non-crystalline In-Ga oxide of metal composition In:Ga = 3:1, O atom (bonded to 2 In and 1 Ga at 1.95 to 2.11 Å), quenched, defect-free, sample ID 7 / r²SCAN with semicore states (remark: such values missed their lab check; a learned potential made the glass) / quadrupole coupling C_Q of ¹⁷O: 4.56 MHz
non-crystalline Ga-Zn oxide of metal composition Ga:Zn = 5:1, O atom (bonded to 2 Ga and 2 Zn; 2.81 Å from the defect) at an O vacancy (charge 0; the missing O was bonded to 3 Ga; nearest metals Ga at 1.5 Å, Ga at 1.6 Å, Ga at 2.3 Å, Ga at 3.4 Å and Ga at 3.4 Å) / r2SCAN (remark: such values missed their lab check; a learned potential made the glass; the sign means little, as η is near 1) / quadrupole coupling C_Q of ¹⁷O: -1.82 MHz / field-gradient asymmetry η: 0.90
non-crystalline In-Zn oxide of metal composition In:Zn = 1:5, O atom (bonded to 2 In and 1 Zn; to 2 In and 2 Zn without the defect; 2.76 Å from the defect) at an O vacancy holding one H (charge -1; as H on metal; the missing O was bonded to 2 In and 1 Zn; nearest metals In at 1.7 Å, Zn at 1.8 Å, In at 2.6 Å, Zn at 2.8 Å and In at 3.0 Å) / HSE06 on r²SCAN geometries (remark: such values missed their lab check; a learned potential made the glass; it may ionize in a larger cell; metals trap two of the electrons, and in HSE06 such forms are almost never as stable as charge +1; the sign means little, as η is near 1) / quadrupole coupling C_Q of ¹⁷O: -2.43 MHz
non-crystalline In-Zn oxide of metal composition In:Zn = 2:1, O atom (bonded to 4 In; to 3 In and 1 Zn without the defect; 3.45 Å from the defect) at an O vacancy holding one H (charge -1; as H on metal; the missing O was bonded to 2 In and 1 Zn; nearest metals In at 1.4 Å, In at 2.0 Å, Zn at 3.1 Å, Zn at 3.2 Å and In at 3.7 Å) / LAK on r²SCAN geometries (remark: such values missed their lab check; a learned potential made the glass; metals trap two of the electrons, and in HSE06 such forms are almost never as stable as charge +1; includes a lasting rearrangement of the glass; the sign means little, as η is near 1) / quadrupole coupling C_Q of ¹⁷O: -2.07 MHz
Ga2O3 with an amorphous structure, O atom (bonded to 3 Ga; 3.14 Å from the defect) at an O vacancy (charge +2; the missing O was bonded to 3 Ga; nearest metals Ga at 1.9 Å, Ga at 2.4 Å, Ga at 2.7 Å, Ga at 3.0 Å and Ga at 3.2 Å) / LAK on r²SCAN geometries (remark: such values missed their lab check; a learned potential made the glass) / quadrupole coupling C_Q of ¹⁷O: 5.44 MHz
amorphous InGaZnO4 cooled from the melt at 3 K/ps, O atom (bonded to 2 Ga and 1 Zn; 2.90 Å from the defect) at an O vacancy with one H 3.6 Å away (charge -1; as H on metal; the missing O was bonded to 2 In and 1 Zn; the metals nearest to the vacant site are Zn at 1.4 Å, Ga at 1.5 Å, In at 2.4 Å, Zn at 2.9 Å and Zn at 3.5 Å) / LAK on r²SCAN geometries (remark: such values missed their lab check; a learned potential made the glass; metals trap two of the electrons, and in HSE06 such forms are almost never as stable as charge +1) / quadrupole coupling C_Q of ¹⁷O: 3.64 MHz
non-crystalline In-Ga oxide of metal composition In:Ga = 1:5, O atom (bonded to 3 Ga at 1.85 to 2.02 Å), quenched, defect-free, sample ID 8 / r²SCAN with semicore states (remark: such values missed their lab check; a learned potential made the glass) / quadrupole coupling C_Q of ¹⁷O: 6.93 MHz
amorphous In-Ga-Zn oxide (In:Ga:Zn = 2:3:1), O atom (bonded to 1 In and 3 Ga; to 1 In and 2 Ga without the defect; 2.59 Å from the defect) at interstitial H (charge -1; as H on metal; nearest metals Ga at 1.9 Å, Ga at 2.0 Å, In at 2.0 Å, Zn at 2.6 Å and In at 3.3 Å) / r2SCAN (remark: such values missed their lab check; a learned potential made the glass; usually not the lowest form at this charge) / quadrupole coupling C_Q of ¹⁷O: -3.34 MHz / field-gradient asymmetry η: 0.51
non-crystalline In-Zn oxide of metal composition In:Zn = 5:1, O atom (bonded to 3 In and 1 Zn at 2.07 to 2.46 Å), quenched, defect-free, sample ID 3 / r²SCAN with semicore states (remark: such values missed their lab check; a learned potential made the glass; the sign means little, as η is near 1) / quadrupole coupling C_Q of ¹⁷O: -3.08 MHz
a-In–Ga–Zn–O with cation ratio In:Ga:Zn = 5:1:6, O atom (bonded to 1 Ga and 2 Zn at 1.82 to 1.94 Å), quenched, defect-free, sample ID 5 / r²SCAN with semicore states (remark: such values missed their lab check; a learned potential made the glass) / quadrupole coupling C_Q of ¹⁷O: 5.28 MHz
non-crystalline In-Ga oxide of metal composition In:Ga = 1:1, O atom (neighbours Ga at 1.84 Å (which has 4 O), Ga at 1.84 Å (4 O), In at 2.16 Å (6 O); 3.86 Å from the defect) at an O vacancy (charge 0; the missing O was bonded to 1 In and 2 Ga; nearest metals Ga at 1.4 Å, In at 1.9 Å, Ga at 2.2 Å, In at 3.6 Å and Ga at 3.7 Å) / LAK on r²SCAN geometries (remark: such values missed their lab check; a learned potential made the glass; the sign means little, as η is near 1) / quadrupole coupling C_Q of ¹⁷O: 4.21 MHz / field-gradient asymmetry η: 0.93
In2O3 with an amorphous structure, O atom (bonded to 4 In; 3.20 Å from the defect) at interstitial H (charge -1; as H on metal; nearest metals In at 1.9 Å, In at 2.7 Å, In at 2.9 Å, In at 3.1 Å and In at 3.2 Å) / r2SCAN (remark: such values missed their lab check; a learned potential made the glass; usually not the lowest form at this charge) / quadrupole coupling C_Q of ¹⁷O: 4.03 MHz / field-gradient asymmetry η: 0.32
a-In–Ga–Zn–O with cation ratio In:Ga:Zn = 1:4:1, O atom (bonded to 2 Ga and 2 Zn; 2.82 Å from the defect) at an O vacancy (charge 0; the missing O was bonded to 2 Ga and 1 Zn; nearest metals Ga at 1.5 Å, Ga at 1.6 Å, Zn at 2.2 Å, Zn at 3.6 Å and Zn at 3.6 Å) / r2SCAN (remark: such values missed their lab check; a learned potential made the glass) / quadrupole coupling C_Q of ¹⁷O: 3.12 MHz / field-gradient asymmetry η: 0.57
non-crystalline In-Ga oxide of metal composition In:Ga = 1:2, O atom (bonded to 2 In and 2 Ga; 2.91 Å from the defect) at an O vacancy (charge +2; the missing O was bonded to 3 Ga; nearest metals Ga at 2.2 Å, Ga at 2.6 Å, Ga at 2.6 Å, Ga at 3.1 Å and Ga at 3.2 Å) / HSE06 on r²SCAN geometries (remark: such values missed their lab check; a learned potential made the glass; includes a lasting rearrangement of the glass) / quadrupole coupling C_Q of ¹⁷O: -1.66 MHz
a-In–Ga–Zn–O with cation ratio In:Ga:Zn = 2:1:1, O atom (bonded to 1 In and 2 Ga; 3.49 Å from the defect) at an O vacancy holding one H (charge -1; as H on metal; the missing O was bonded to 1 In, 1 Ga and 1 Zn; nearest metals Ga at 1.5 Å, In at 1.9 Å, Zn at 2.4 Å, Ga at 3.4 Å and Ga at 3.6 Å) / HSE06 on r²SCAN geometries (remark: such values missed their lab check; a learned potential made the glass; it may ionize in a larger cell; metals trap two of the electrons, and in HSE06 such forms are almost never as stable as charge +1) / quadrupole coupling C_Q of ¹⁷O: 5.33 MHz
non-crystalline Ga-Zn oxide of metal composition Ga:Zn = 2:1, O atom (of a hydroxyl; neighbours Ga at 1.90 Å (which has 4 O), Zn at 1.98 Å (4 O), Zn at 2.46 Å (3 O); H at 0.987 Å; 0.99 Å from the defect) at interstitial H (charge -1; as a hydroxyl; nearest metals Ga at 2.4 Å, Zn at 2.5 Å, Zn at 2.6 Å, Zn at 2.6 Å and Ga at 2.7 Å) / LAK on r²SCAN geometries (remark: such values missed their lab check; a learned potential made the glass; metals trap two of the electrons; includes a lasting rearrangement of the glass) / quadrupole coupling C_Q of ¹⁷O: -5.66 MHz / field-gradient asymmetry η: 0.61
non-crystalline Ga-Zn oxide of metal composition Ga:Zn = 1:2, O atom (bonded to 2 Ga and 2 Zn; 3.04 Å from the defect) at an O vacancy holding one H (charge +1; as H on metal; the missing O was bonded to 2 Ga and 1 Zn; nearest metals Zn at 1.9 Å, Ga at 2.0 Å, Ga at 2.4 Å, Zn at 3.2 Å and Ga at 3.3 Å) / LAK on r²SCAN geometries (remark: such values missed their lab check; a learned potential made the glass; the sign means little, as η is near 1) / quadrupole coupling C_Q of ¹⁷O: -1.93 MHz
non-crystalline In-Zn oxide of metal composition In:Zn = 1:3, O atom (bonded to 2 In and 2 Zn at 1.95 to 2.27 Å), quenched, defect-free, sample ID 6 / LAK on r²SCAN geometries (remark: such values missed their lab check; a learned potential made the glass) / quadrupole coupling C_Q of ¹⁷O: 2.45 MHz
amorphous In-Zn oxide (In:Zn = 1:1), O atom (bonded to 1 In and 3 Zn; 3.43 Å from the defect) (the lower in coupling of 2 such) at an O vacancy holding one H (charge -1; as H on metal; the missing O was bonded to 1 In and 2 Zn; nearest metals Zn at 1.7 Å, In at 1.9 Å, Zn at 2.0 Å, Zn at 3.1 Å and Zn at 3.4 Å) / LAK on r²SCAN geometries (remark: such values missed their lab check; a learned potential made the glass; it may ionize in a larger cell; metals trap two of the electrons, and in HSE06 such forms are almost never as stable as charge +1) / quadrupole coupling C_Q of ¹⁷O: -1.77 MHz
a-In–Ga–Zn–O with cation ratio In:Ga:Zn = 2:1:3, O atom (bonded to 2 In and 2 Zn; 3.29 Å from the defect) at interstitial H (charge +1; as a hydroxyl; nearest metals Zn at 2.3 Å, Zn at 2.5 Å, Zn at 2.5 Å, Zn at 2.6 Å and Ga at 2.8 Å) / LAK on r²SCAN geometries (remark: such values missed their lab check; a learned potential made the glass) / quadrupole coupling C_Q of ¹⁷O: -2.48 MHz
non-crystalline Ga-Zn oxide of metal composition Ga:Zn = 1:5, O atom (bonded to 4 Zn; 3.04 Å from the defect) at interstitial H (charge -1; as H on metal; nearest metals Zn at 1.7 Å, Zn at 1.7 Å, Ga at 2.9 Å, Zn at 3.2 Å and Zn at 3.2 Å) / LAK on r²SCAN geometries (remark: such values missed their lab check; a learned potential made the glass; usually not the lowest form at this charge) / quadrupole coupling C_Q of ¹⁷O: 2.33 MHz
amorphous Ga-Zn oxide (Ga:Zn = 1:1), O atom (bonded to 2 Ga and 1 Zn at 1.81 to 1.97 Å), defect-free, quenched sample 5 / LAK on r²SCAN geometries (remark: such values missed their lab check; a learned potential made the glass) / quadrupole coupling C_Q of ¹⁷O: 3.68 MHz
a-In–Ga–Zn–O with cation ratio In:Ga:Zn = 1:2:1, O atom (bonded to 1 In and 2 Ga; 3.62 Å from the defect) at an O vacancy holding one H (charge +1; as H on metal; the missing O was bonded to 1 In and 2 Ga; nearest metals Ga at 1.8 Å, Ga at 2.2 Å, In at 3.3 Å, In at 3.4 Å and Ga at 3.5 Å) / LAK on r²SCAN geometries (remark: such values missed their lab check; a learned potential made the glass) / quadrupole coupling C_Q of ¹⁷O: 4.35 MHz
a-In–Ga–Zn–O with cation ratio In:Ga:Zn = 2:1:2, O atom (bonded to 1 In, 1 Ga and 1 Zn; 1.80 Å from the defect) at interstitial H (charge -1; as a hydroxyl; nearest metals Zn at 2.4 Å, In at 2.5 Å, Zn at 2.6 Å, Zn at 3.0 Å and In at 3.0 Å) / LAK on r²SCAN geometries (remark: such values missed their lab check; a learned potential made the glass; it may ionize in a larger cell; metals trap two of the electrons, and in HSE06 such forms are almost never as stable as charge +1; includes a lasting rearrangement of the glass) / quadrupole coupling C_Q of ¹⁷O: 3.47 MHz
a-In–Ga–Zn–O with cation ratio In:Ga:Zn = 1:1:4, O atom (neighbours Ga at 1.87 Å (which has 4 O), Zn at 1.94 Å (4 O), In at 2.13 Å (5 O); 2.86 Å from the defect) at an O vacancy (charge +2; the missing O was bonded to 1 In and 2 Zn; nearest metals Zn at 1.9 Å, Zn at 2.2 Å, Zn at 2.6 Å, In at 3.0 Å and In at 3.4 Å) / HSE06 on r²SCAN geometries (remark: such values missed their lab check; a learned potential made the glass) / quadrupole coupling C_Q of ¹⁷O: 4.20 MHz / field-gradient asymmetry η: 0.20
a-In–Ga–Zn–O with cation ratio In:Ga:Zn = 4:1:1, O atom (bonded to 2 In and 2 Zn; 2.94 Å from the defect) at an O vacancy with one H 4.1 Å away (charge -1; as H on metal; the missing O was bonded to 3 In and 1 Ga; the metals nearest to the vacant site are In at 1.6 Å, In at 1.7 Å, In at 2.5 Å, In at 3.3 Å and In at 3.4 Å) / HSE06 on r²SCAN geometries (remark: such values missed their lab check; a learned potential made the glass; it may ionize in a larger cell; metals trap two of the electrons, and in HSE06 such forms are almost never as stable as charge +1) / quadrupole coupling C_Q of ¹⁷O: -2.01 MHz
a-In–Ga–Zn–O with cation ratio In:Ga:Zn = 1:3:2, O atom (bonded to 2 Ga and 1 Zn; 3.47 Å from the defect) at interstitial H (charge -1; as a hydroxyl; nearest metals Ga at 2.4 Å, Zn at 2.4 Å, In at 2.7 Å, Ga at 3.0 Å and Ga at 3.0 Å) / HSE06 on r²SCAN geometries (remark: such values missed their lab check; a learned potential made the glass; metals trap two of the electrons, and in HSE06 such forms are almost never as stable as charge +1) / quadrupole coupling C_Q of ¹⁷O: 6.21 MHz
a-In–Ga–Zn–O with cation ratio In:Ga:Zn = 3:1:1, O atom (bonded to 3 In and 1 Ga; 3.33 Å from the defect) at interstitial H (charge +1; as a hydroxyl; nearest metals Zn at 2.4 Å, Zn at 2.4 Å, In at 2.7 Å, In at 2.9 Å and Ga at 3.0 Å) / LAK on r²SCAN geometries (remark: such values missed their lab check; a learned potential made the glass) / quadrupole coupling C_Q of ¹⁷O: -2.88 MHz
amorphous In-Ga-Zn oxide (In:Ga:Zn = 3:2:1), O atom (bonded to 2 In and 2 Ga; 3.62 Å from the defect) at an O vacancy (charge +2; the missing O was bonded to 3 In and 1 Zn; nearest metals In at 2.3 Å, In at 2.3 Å, Zn at 2.5 Å, In at 2.5 Å and Ga at 3.4 Å) / r2SCAN (remark: such values missed their lab check; a learned potential made the glass; includes a lasting rearrangement of the glass) / quadrupole coupling C_Q of ¹⁷O: -1.57 MHz / field-gradient asymmetry η: 0.41
non-crystalline In-Zn oxide of metal composition In:Zn = 1:2, O atom (bonded to 2 In and 2 Zn at 1.94 to 2.20 Å), quenched, defect-free, sample ID 6 / LAK on r²SCAN geometries (remark: such values missed their lab check; a learned potential made the glass) / quadrupole coupling C_Q of ¹⁷O: -1.87 MHz
amorphous In-Ga-Zn oxide (In:Ga:Zn = 1:3:6), O atom (bonded to 1 In, 1 Ga and 1 Zn; 2.76 Å from the defect) at an O vacancy holding one H (charge +1; as H on metal; the missing O was bonded to 1 In, 1 Ga and 2 Zn; nearest metals Zn at 1.9 Å, Zn at 2.0 Å, Ga at 2.4 Å, In at 2.4 Å and Zn at 2.9 Å) / LAK on r²SCAN geometries (remark: such values missed their lab check; a learned potential made the glass) / quadrupole coupling C_Q of ¹⁷O: 5.38 MHz